Formula	Symmetry	Case	Method	Remark	top zone-centre optical mode [1/cm]	experiment
rutile TiO2	P4_2/mnm	-2.4% uniaxial strain along [001]	DFT-r2SCAN	without LO-TO splitting	817	unstrained TiO2 (rutile, P42/mnm): highest zone-centre phonon = 826 cm⁻¹ (single crystal, B2g mode)